Calculated properties

Task: estimate the DFT-HSE06 result for V_{Zn}^× (site 1 of 4) in Zn2SSe (space group Pmc21) (32-atom supercell).
Answer: theoretical widest gap in the density of states around EF 1.935 eV, theoretical ε(lowest unoccupied) − ε(highest occupied) 0.000 eV and maximum local spin moment 0.320 μB

Task: estimate the DFT-r2SCAN result for Se_{Sb} in RaCdSbF (space group P4/nmm) (1 out of 8).
Answer: theoretical widest gap in the density of states around EF 0.444 eV and theoretical ε(lowest unoccupied) − ε(highest occupied) 0.000 eV

Q: What does DFT-HSE06 give for a neutral Sb-on-Al antisite in Ga3AlPSb3 (space group Pmm2) (32-atom cell)?
A: The theoretical widest gap in the density of states around EF is 0.773 eV and the theoretical ε(lowest unoccupied) − ε(highest occupied) is 0.773 eV.

Q: What does DFT-r2SCAN give for Zn substituting for Mg in MgGa4O7 (space group C2/c) (1 in 4)?
A: The theoretical widest gap in the density of states around EF is 3.257 eV and the theoretical ε(lowest unoccupied) − ε(highest occupied) is 3.257 eV.

Task: estimate the DFT-HSE06 result for N_{O} (site 2 of 2) in KH4MnO2Cl3 (space group P-1) (1 out of 8).
Answer: theoretical widest gap in the density of states around EF 2.475 eV, theoretical ε(lowest unoccupied) − ε(highest occupied) 2.475 eV, total spin magnetic moment of the cell 19 μB and maximum local spin moment 4.423 μB

Task: estimate the DFT-PBEsol result for As substituting for O (1-fold site) in a sheet of ZrW2O8 (1 in 24) (remark: doubtful).
Answer: theoretical widest gap in the density of states around EF 0.962 eV

Task: estimate the DFT-HSE06 result for Ba_{Na} in NaLaOsH6 (space group F-43m) (1 out of 8).
Answer: theoretical widest gap in the density of states around EF 3.464 eV and theoretical ε(lowest unoccupied) − ε(highest occupied) 0.000 eV

Task: estimate the HSE12s result for Ni_{B} in copper(I) tetracyanoborate (space group P-43m) (1 out of 4).
Answer: theoretical widest gap in the density of states around EF 3.789 eV, theoretical ε(lowest unoccupied) − ε(highest occupied) 0.000 eV, total spin magnetic moment of the cell 1 μB and maximum local spin moment 0.250 μB

Task: estimate the PBEsol+U result for Vac_{O}^× (site 3 of 5) in Ba2VPO7 (space group Cm) (33-atom supercell).
Answer: theoretical widest gap in the density of states around EF 2.183 eV and theoretical ε(lowest unoccupied) − ε(highest occupied) 2.183 eV

Q: What does DD-PBE0 give for HfTiGe2O8 (space group Pm)?
A: The theoretical widest gap in the density of states around EF is 3.926 eV and the theoretical ε(lowest unoccupied) − ε(highest occupied) is 3.926 eV.

Q: What does DFT-HSE06 give for Ga5AlP4As2 (space group Pm)?
A: The theoretical widest gap in the density of states around EF is 2.035 eV and the theoretical ε(lowest unoccupied) − ε(highest occupied) is 2.035 eV.

Task: estimate the DFT-HSE06 result for Fr2PtH2 (space group I4/mmm).
Answer: theoretical widest gap in the density of states around EF 2.006 eV and theoretical ε(lowest unoccupied) − ε(highest occupied) 2.006 eV

Q: What does DFT-r2SCAN give for Sb_{V} in tetragonal scheelite bismuth orthovanadate (1 out of 4)?
A: The theoretical widest gap in the density of states around EF is 2.351 eV and the theoretical ε(lowest unoccupied) − ε(highest occupied) is 2.351 eV.

Q: What does HLE17 give for a neutral Al vacancy (next to 4 Sb) in Al5PSb4 (space group I-4) (40-atom cell) (remark: doubtful: the moment doesn't fit the electron count, so bands are partly filled on this k-mesh)?
A: The theoretical widest gap in the density of states around EF is 1.483 eV and the theoretical ε(lowest unoccupied) − ε(highest occupied) is 0.000 eV.

Task: estimate the DFT-PBEsol result for V_{K}^× in KCu2TaSe4 (space group Pm) (32-atom supercell).
Answer: theoretical widest gap in the density of states around EF 1.680 eV and theoretical ε(lowest unoccupied) − ε(highest occupied) 0.000 eV

Task: estimate the DFT-HSE06 result for V_{P}^× (site 1 of 2) in Al3PAsSb (space group P1) (48-atom supercell).
Answer: theoretical widest gap in the density of states around EF 0.577 eV, theoretical ε(lowest unoccupied) − ε(highest occupied) 0.577 eV, total spin magnetic moment of the cell 1 μB and maximum local spin moment 0.194 μB

Task: estimate the DFT-HSE06 result for InSiTe3 (space group P-31m).
Answer: theoretical widest gap in the density of states around EF 0.959 eV and theoretical ε(lowest unoccupied) − ε(highest occupied) 0.959 eV

Task: estimate the DFT-HSE06 result for La_{Sr} in SrGeP2 (space group I-42d) (1 out of 8).
Answer: theoretical widest gap in the density of states around EF 1.050 eV and theoretical ε(lowest unoccupied) − ε(highest occupied) 0.000 eV

Q: What does DFT-HSE06 give for Pb_{In} in LiInSi2O6 pyroxene (1 out of 4)?
A: The theoretical widest gap in the density of states around EF is 2.703 eV, the theoretical ε(lowest unoccupied) − ε(highest occupied) is 1.198 eV, the total spin magnetic moment of the cell is 1 μB and the maximum local spin moment is 0.321 μB.

Task: estimate the DFT-HSE06 result for Mo6S7Br (space group P1) (intermediate pair).
Answer: theoretical widest gap in the density of states around EF 0.971 eV and theoretical ε(lowest unoccupied) − ε(highest occupied) 0.000 eV

Q: What does DSH give for V_{As}^× in TeAsI (space group P21/m) (24-atom supercell)?
A: The theoretical widest gap in the density of states around EF is 1.189 eV and the theoretical ε(lowest unoccupied) − ε(highest occupied) is 0.000 eV.

Task: estimate the DD-RSH-CAM result for Ta_{Na}^× in NaLiTa2S4 (space group P-3m1) (72-atom supercell).
Answer: theoretical widest gap in the density of states around EF 0.779 eV and theoretical ε(lowest unoccupied) − ε(highest occupied) 0.779 eV

Task: estimate the DFT-HSE06 result for Tl6SBr4 (space group P4/mnc).
Answer: theoretical widest gap in the density of states around EF 2.322 eV and theoretical ε(lowest unoccupied) − ε(highest occupied) 2.322 eV

Q: What does DFT-PBEsol give for O substituting for N (next to 1 C) in MnC4N6 (space group P42/mnm) (1 in 24) (remark: not the ground state; doubtful: the cell isn't fully relaxed)?
A: The theoretical widest gap in the density of states around EF is 1.184 eV and the theoretical ε(lowest unoccupied) − ε(highest occupied) is 1.184 eV.

Q: What does DFT-PBEsol give for Sn substituting for Ga in Sc3GaN4 (space group C2/m) (1 in 4)?
A: The theoretical widest gap in the density of states around EF is 0.614 eV and the theoretical ε(lowest unoccupied) − ε(highest occupied) is 0.000 eV.

Q: What does GAM give for Au_{Zn} (site 1 of 6) in AgZn3GaS5 (space group P1) (1 out of 12)?
A: The theoretical widest gap in the density of states around EF is 2.005 eV and the theoretical ε(lowest unoccupied) − ε(highest occupied) is 0.000 eV.

Task: estimate the r²SCAN+rVV10 result for MgPb2S2Se (space group P3m1).
Answer: theoretical widest gap in the density of states around EF 0.687 eV and theoretical ε(lowest unoccupied) − ε(highest occupied) 0.687 eV

Q: What does optB88-vdW give for Bi_{Te}^× in Sr3Bi2S4Te2 (space group R-3m) (33-atom supercell) (remark: doubtful: the moment doesn't fit the electron count, so bands are partly filled on this k-mesh)?
A: The theoretical widest gap in the density of states around EF is 0.847 eV and the theoretical ε(lowest unoccupied) − ε(highest occupied) is 0.000 eV.

Q: What does r²SCAN+D3(BJ) give for InAl5As2Sb4 (space group P3m1)?
A: The theoretical widest gap in the density of states around EF is 0.347 eV and the theoretical ε(lowest unoccupied) − ε(highest occupied) is 0.347 eV.

Q: What does DD-r²SCANH give for a neutral Mg-on-Cd antisite (site 1 of 2) in Mg3Cd3Zn2O8 (space group Amm2) (32-atom cell)?
A: The theoretical widest gap in the density of states around EF is 2.920 eV and the theoretical ε(lowest unoccupied) − ε(highest occupied) is 2.920 eV.

Task: estimate the DFT-r2SCAN result for LaZnPO (space group R-3m).
Answer: theoretical widest gap in the density of states around EF 1.464 eV and theoretical ε(lowest unoccupied) − ε(highest occupied) 1.464 eV
As measured, LaZnPO (phase not stated) has an optical gap of 1.7 eV (direct allowed; weak absorption tail below 3 eV, assigned with bulk data and calculations, optical absorption).

Task: estimate the DFT-HSE06 result for Mg substituting for Tl in HgTl2SnI4 (space group C2/m) (25% Mg) (remark: doubtful: the cells may differ in a second way, such as a distortion that only some of them made, so their differences needn't come from the stated change).
Answer: theoretical widest gap in the density of states around EF 1.570 eV, theoretical ε(lowest unoccupied) − ε(highest occupied) 0.875 eV, total spin magnetic moment of the cell 1 μB and maximum local spin moment 0.308 μB